Within DFT-LDA, wurtzite GaSb is found to have a relative energy vs. the sphalerite-type polymorph of 13.05 meV per atom.

Within PET-OMat-S (machine-learned potential), SrMoAsO6 [P312] is found to have an average volume per atom of 13.9 Å³/atom.